Computed values

reaction 1/3 Ru3(CO)12(g) + 4 N2O(g) → Ru(s) + 4 CO2(g) + 4 N2(g)
functional: ωB97M-V with measured sublimation enthalpies
remark: this method missed its lab check
enthalpy of reaction at 298 K: -13.88 eV